formula	case	method	remark	core-level Ge 3d5/2 binding-energy shift (relative to Ge bonded to 4 Cl in gaseous GeCl4) [eV]	initial-state part of the Ge 3d5/2 shift (relative to Ge bonded to 4 Cl in gaseous GeCl4) [eV]	final-state (screening) part of the Ge 3d5/2 shift (relative to Ge bonded to 4 Cl in gaseous GeCl4) [eV]
hydroxylated m-HfO2(-111) with terminal and bridging OH coverages of 2.3 and 2.3 nm⁻²	Ge atom (bonded to 4 Cl, and to 2 O of the surface) of intact adsorbed GeCl4, adsorbed at an areal density of 0.76/nm²	r2SCAN ΔSCF on r2SCAN+rVV10 geometries	not checked against measurements; a 3p hole stands in for the 3d one; at best metastable, as a reacted form is lower	-2.57	-1.24	-1.33